Computed values

With DFT-PBEsol, we obtain for Sn2S3Se [R-3m] an average electron effective mass of 0.39 m₀.

Calculations on Zn3Cd2MgO6 [C2] with PBE+D3(BJ) yield an average electron effective mass of 0.14 m₀.